Calculated properties

Within LAK on r2SCAN geometries, an O atom (bonded to 1 In and 3 Zn at 1.96 to 2.18 Å) in amorphous indium gallium zinc oxide with an atomic ratio of In:Ga:Zn = 2:1:3 (defect-free, quenched sample 2) (remark: such values missed their lab check; a learned potential made the glass) is found to have a quadrupole coupling C_Q of ¹⁷O of -2.94 MHz.